| crystal | space group | case | theory | remark | result |
|---|---|---|---|---|---|
| In2SnS5 | P1 | - | GGA-PBEsol | - | mean electron mass 0.24 electron masses |
| Be3 Hg2 Se3 Te2 | Cm, no. 8 | - | HSE | - | energy of formation -0.48 eV per atom |
| Al1 In1 Ir4 Mn2 | P4/mmm, no. 123 | - | r²SCAN | - | elastic constant C13 186.2 GPa; elastic constant C33 293.0 GPa; elastic constant C44 140.6 GPa; largest spin moment on one atom 4.032 μB; orbital moment of the most magnetic element 0.078 μB; Poisson's ratio (Hill average) 0.306 |
| Al7 Cd1 Ir2 Sr2 | P2/m, no. 10 | - | GGA-PBEsol | - | volume 20.1 Å³ per atom |
| H6 La1 Rh1 | R-3m, no. 166 | - | HSE | - | volume 9.2 Å³ per atom |
| In1 Mn1 Zr2 | P4/mmm, no. 123 | - | vdW-DF2 | - | bulk modulus 92 GPa |
| CdAlSbS | R3m | - | r²SCAN+SOC | - | calculated band gap 0.46 eV |
| Pb2Zn4SSe5 | P3m1 | - | r²SCAN | - | volume 26.4 Å³ per atom |
| Mo3 Ta4 | R3m, no. 160 | - | EAM (force field) | - | volume 16.9 Å³ per atom |
| Zn5In2O8 | I-4m2 | - | r²SCAN | - | mean electron mass 0.16 electron masses |
| Ba3 Fe2 Se9 Sr1 | P3m1, no. 156 | 1.5 GPa | HSE | not the ground state | calculated band gap 0.00 eV |
| CeGd2In3 | P4/mmm | - | GGA-PBEsol | - | elastic constant C12 43.46 GPa; elastic constant C13 52.08 GPa; elastic constant C33 97.27 GPa; elastic constant C44 57.14 GPa; Poisson's ratio (Hill average) 0.272; longitudinal speed of sound in a polycrystal 3.371 km/s |